First-principles data

r²SCAN shifted to the HSE06 gap gives KSrVO<sub>4</sub> [P2<sub>1</sub>2<sub>1</sub>2<sub>1</sub>, orthorhombic] a refractive index at long wavelengths of 1.84, an electronic permittivity of 3.40, a refractive index at 589 nm of 1.88, a birefringence at long wavelengths of 0.004, a birefringence at 589 nm of 0.006 and a Abbe number of 33. r²SCAN+rVV10 shifted to the HSE06 gap gives NaTl4Br5 [Immm] a refractive index at long wavelengths of 2.13, an electronic permittivity of 4.56, a refractive index at 589 nm of 2.25, a birefringence at long wavelengths of 0.058, a birefringence at 589 nm of 0.067 and a Abbe number of 13. r²SCAN shifted to the HSE06 gap predicts that Cs<sub>2</sub>CaPu<sub>3</sub>O<sub>12</sub> [P-1, triclinic] has a refractive index at long wavelengths of 2.06, an electronic permittivity of 4.26, a refractive index at 589 nm of 2.21, a birefringence at long wavelengths of 0.130, a birefringence at 589 nm of 0.303 and an onset of direct absorption at 1 per μm of 2.51 eV. r²SCAN shifted to the HSE06 gap+SOC predicts that FrNaF<sub>2</sub> [P4/nmm, tetragonal] has a refractive index at long wavelengths of 1.52, an electronic permittivity of 2.32, a refractive index at 589 nm of 1.54, a birefringence at long wavelengths of 0.008, a birefringence at 589 nm of 0.008 and a Abbe number of 70. r²SCAN shifted to the HSE06 gap gives Rb3Mg2SnF9 [P-3m1] a refractive index at long wavelengths of 1.56, an electronic permittivity of 2.44, a refractive index at 589 nm of 1.58, a birefringence at long wavelengths of 0.005, a birefringence at 589 nm of 0.009 and a Abbe number of 39. r²SCAN+U shifted to the HSE06 gap gives SrMn<sub>2</sub>CrF<sub>8</sub> [Cmmm, orthorhombic] a refractive index at long wavelengths of 1.48, an electronic permittivity of 2.18, a refractive index at 589 nm of 1.49, a birefringence at long wavelengths of 0.029, a birefringence at 589 nm of 0.030 and a Abbe number of 65. r²SCAN shifted to the HSE06 gap gives LiTl(SeO<sub>4</sub>)<sub>2</sub> [C2/m, monoclinic] a refractive index at long wavelengths of 1.86, an electronic permittivity of 3.46, a refractive index at 589 nm of 1.91, a birefringence at long wavelengths of 0.047, a birefringence at 589 nm of 0.045 and a Abbe number of 26. r²SCAN shifted to the HSE06 gap gives TlBa<sub>2</sub>RuO<sub>6</sub> [C2/m, monoclinic] a refractive index at long wavelengths of 2.49, an electronic permittivity of 6.20, a refractive index at 589 nm of 2.77, a birefringence at long wavelengths of 0.016, a birefringence at 589 nm of 0.031 and an onset of direct absorption at 1 per μm of 1.99 eV. r²SCAN shifted to the HSE06 gap gives Sr<sub>2</sub>SnO<sub>2</sub>S<sub>2</sub> [C2/m, monoclinic] a refractive index at long wavelengths of 2.16, an electronic permittivity of 4.64, a refractive index at 589 nm of 2.23, a birefringence at long wavelengths of 0.172, a birefringence at 589 nm of 0.212 and a Abbe number of 20. r²SCAN shifted to the HSE06 gap gives Y2CuInS4 [Cmcm] a refractive index at long wavelengths of 2.68, an electronic permittivity of 7.20, a refractive index at 589 nm of 2.88, a birefringence at long wavelengths of 0.016, a birefringence at 589 nm of 0.125 and an onset of direct absorption at 1 per μm of 1.84 eV. r²SCAN shifted to the HSE06 gap gives Cs<sub>3</sub>Sb<sub>2</sub>(NO<sub>3</sub>)<sub>3</sub>F<sub>6</sub> [C2/c, monoclinic] a refractive index at long wavelengths of 1.62, an electronic permittivity of 2.64, a refractive index at 589 nm of 1.65, a birefringence at long wavelengths of 0.064, a birefringence at 589 nm of 0.074 and a Abbe number of 32. r²SCAN shifted to the HSE06 gap gives YBO3 [Pnma] a refractive index at long wavelengths of 1.74, an electronic permittivity of 3.03, a refractive index at 589 nm of 1.76, a birefringence at long wavelengths of 0.047, a birefringence at 589 nm of 0.049 and a Abbe number of 60. r²SCAN+rVV10 shifted to the HSE06 gap predicts that KLiPuBr<sub>5</sub> [C2/c, monoclinic] has a refractive index at long wavelengths of 1.70, an electronic permittivity of 2.88, a refractive index at 589 nm of 1.72, a birefringence at long wavelengths of 0.015, a birefringence at 589 nm of 0.013 and a Abbe number of 36. r²SCAN shifted to the HSE06 gap+SOC gives SnTe2 [I-42d] a refractive index at long wavelengths of 3.24, an electronic permittivity of 10.5, a refractive index at 589 nm of 3.52, a birefringence at long wavelengths of 0.022, a birefringence at 589 nm of 0.632 and an onset of direct absorption at 1 per μm of 1.35 eV. r²SCAN+rVV10 shifted to the HSE06 gap gives ordered Cd<sub>0.2</sub>Zn<sub>0.8</sub>Te [P3m1, trigonal] a refractive index at long wavelengths of 2.71, an electronic permittivity of 7.33, a refractive index at 589 nm of 3.00, a birefringence at long wavelengths of 0.040, a birefringence at 589 nm of 0.067 and an onset of direct absorption at 1 per μm of 2.11 eV. r²SCAN+U shifted to the HSE06 gap gives LiSrVF<sub>6</sub> [P312, trigonal] a refractive index at long wavelengths of 1.45, an electronic permittivity of 2.12, a refractive index at 589 nm of 1.46, a birefringence at long wavelengths of 0.005, a birefringence at 589 nm of 0.005 and a Abbe number of 82.